First-principles data

Task: estimate the r²SCAN+rVV10 result for SrAl2Ge2As2 (R-3m).
Answer: enthalpy of formation -0.62 eV/atom

Task: estimate the r²SCAN+U result for Rh11VO18 (P-3).
Answer: mass per unit volume 7.72 g/cm3 and energy relative to competing phases 19 meV atom⁻¹

Task: estimate the DFT-r2SCAN result for Cs6CdGeSb4 (P21/m).
Answer: mass per unit volume 4.07 g/cm3, energy relative to competing phases 38 meV atom⁻¹ and cohesive energy (E_coh) 2.11 eV/atom

Task: estimate the DFT-r2SCAN result for MgTiWO6 (R3).
Answer: electronic contribution to the dielectric constant 5.03, minimum optical phonon frequency at q = 0 174 1/cm, highest phonon frequency at Γ with the non-analytical term correction 949 1/cm and mean polar phonon frequency 220 1/cm

Task: estimate the HSE06, of the electrons alone, at long wavelengths result for Tl3PbNbO5 (Cm).
Answer: birefringence magnitude 0.082 and refractive index 2.565

Task: estimate the the bands' velocities (r²SCAN, with PBEsol's spin-orbit correction) result for ScTiTaMoC4 (P63mc) (spin-orbit: if heavy).
Answer: unscreened plasma frequency (r2SCAN, spin-orbit corrected where applicable) 1.66 eV

Task: estimate the DFT-HSE06 result for RuOs3Al12 (P-6m2).
Answer: cell volume per atom 15.3 Å3/atom

Task: estimate the Boltzmann transport in two models of scattering (r²SCAN's bands fitted to HSE06's, with spin-orbit coupling) result for AgGa3Sb2Te2 (P-4m2) (temperature: 900, bands: hse06, doping: 19).
Answer: two-signed Seebeck coefficient S (T = 900 K) -190 uV/K